DFT results

La4Cu3Zn [P4/mmm], at 8 GPa; MS-PBEl; density of states within about 0.2 eV of the Fermi level 0.964 states/eV per atom
ZnIn4N4S [R3m], +1% biaxial strain parallel to (0001); HSE; theoretical smallest direct gap 0.440 eV